DFT results

formula & symmetry & case & method & remark & result \\
\hline
LiNbO3-type ZnGeO₃ & R3c & - & LC-ωPBE & - & calculated electronic band gap 9.35 eV \\
cubic CaSiO₃ perovskite & - & rhenium-on-silicon substitution (Re_Si), 1 in 8 & vdW-DF2 & doubtful & calculated maximum gap around the Fermi energy 1.203 eV \\